| formula | system | method | remark | result |
|---|---|---|---|---|
| O-deficient site (V_O) with added H close to the a-HfO<sub>2</sub>/a-InGa<sub>3</sub>Zn<sub>2</sub>O<sub>8</sub> interface | 0.1 Å from interface 2 on the amorphous HfO<sub>2</sub> side | HSE06 | one site in one model; not checked against measurements | binding energy (positive if bound) relative to a free H atom (charge +1 before and after) 2.71 eV |
| oxygen vacancy after H addition in the near-interface region of Al<sub>2</sub>O<sub>3</sub> (amorphous) on In<sub>2</sub>O<sub>3</sub>(001) (bixbyite) | 1.9 Å from interface 1 on the amorphous Al<sub>2</sub>O<sub>3</sub> side | HSE06 | one site in one model; includes a wider rearrangement of the stack; a lower structure may be missing; the passivant doesn't stay bonded at the defect; its depth differs with its charge; not checked against measurements | binding energy (positive if bound) relative to a free H atom (Fermi level at the VBM of bixbyite In2O3) 6.11 eV; binding energy (positive if bound) relative to a free H atom (Fermi level at mid-gap of bixbyite In2O3) 4.81 eV; binding energy (positive if bound) relative to a free H atom (Fermi level at the CBM of bixbyite In2O3) 3.51 eV |
| W_In-H complex near the a-Al<sub>2</sub>O<sub>3</sub>/a-In<sub>3</sub>GaZn<sub>2</sub>O<sub>8</sub> interface | 0.3 Å from interface 1 on the amorphous In<sub>3</sub>GaZn<sub>2</sub>O<sub>8</sub> side | r2SCAN | one site in one model; not checked against measurements | binding energy (positive if bound) relative to a free H atom (charge +3 before and after) 1.52 eV; binding energy (positive if bound) relative to a free H atom (charge +2 before and after) 2.53 eV; binding energy (positive if bound) relative to a free H atom (Fermi level at the VBM of amorphous In3GaZn2O8) 3.32 eV; binding energy (positive if bound) relative to a free H atom (Fermi level at mid-gap of amorphous In3GaZn2O8) 2.73 eV; binding energy (positive if bound) relative to a free H atom (Fermi level at the CBM of amorphous In3GaZn2O8) 2.14 eV |
| O-deficient site (V_O) with added H close to the a-HfO<sub>2</sub>/a-In<sub>3</sub>GaZn<sub>2</sub>O<sub>8</sub> interface | 0.1 Å from interface 1 on the amorphous HfO<sub>2</sub> side | HSE06 | one site in one model; a lower structure may be missing; the passivant doesn't stay bonded at the defect; includes a wider rearrangement of the stack; not checked against measurements | binding energy (positive if bound) relative to a free H atom (charge +2 before and after) 2.20 eV; binding energy (positive if bound) relative to a free H atom (Fermi level at the VBM of amorphous In3GaZn2O8) 5.58 eV; binding energy (positive if bound) relative to a free H atom (Fermi level at mid-gap of amorphous In3GaZn2O8) 4.45 eV; binding energy (positive if bound) relative to a free H atom (Fermi level at the CBM of amorphous In3GaZn2O8) 3.32 eV |
| C dangling bond (backed by three Si, a C adatom over a second-layer C) with added H near the interface of SiO2 on the polar faces of 4H-SiC | in a-SiO<sub>2</sub> 0.4 Å from interface 1, the Si-face 4H-SiC(0001)/a-SiO<sub>2</sub> interface | HISS | one site in one model; a lower structure may be missing; the defect moves or rebonds away from this site; the same calculation in HSE06 missed its lab check | binding energy (positive if bound) relative to a free H atom (Fermi level at the VBM of 4H-SiC) 3.53 eV |
| O-deficient site (V_O) with added H close to the a-Al<sub>2</sub>O<sub>3</sub>/a-InGaZn<sub>4</sub>O<sub>7</sub> interface | 0.1 Å from interface 1 on the amorphous Al<sub>2</sub>O<sub>3</sub> side | HSE06 | one site in one model; a nearby site is lower; a lower state of another sort isn't counted; a lower structure may be missing; the passivant doesn't stay bonded at the defect; includes a wider rearrangement of the stack; not checked against measurements | binding energy (positive if bound) relative to a free H atom (Fermi level at the VBM of amorphous InGaZn4O7) 4.41 eV; binding energy (positive if bound) relative to a free H atom (Fermi level at mid-gap of amorphous InGaZn4O7) 3.18 eV |
| Al_Ga-H complex near the a-Al<sub>2</sub>O<sub>3</sub>/a-InGaZnO<sub>4</sub> interface | 0.4 Å from interface 1 on the amorphous InGaZnO<sub>4</sub> side | HSE06 | one site in one model; not checked against measurements | binding energy (positive if bound) relative to a free H atom (Fermi level at the VBM of amorphous InGaZnO4) 5.99 eV; binding energy (positive if bound) relative to a free H atom (Fermi level at mid-gap of amorphous InGaZnO4) 4.68 eV; binding energy (positive if bound) relative to a free H atom (Fermi level at the CBM of amorphous InGaZnO4) 3.37 eV |
| Si dangling bond (backed by three O) with added H near the interface of SiO2 on Si(001) (model 2) | 2.6 Å from interface 1 on the amorphous SiO<sub>2</sub> side | HSE06 | one site in one model; a lower structure may be missing; this method missed its lab check | binding energy (positive if bound) relative to a free H atom (charge 0 before and after) 4.25 eV; binding energy (positive if bound) relative to a free H atom (Fermi level at mid-gap of Si) 4.25 eV; binding energy (positive if bound) relative to a free H atom (Fermi level at the CBM of Si) 4.25 eV |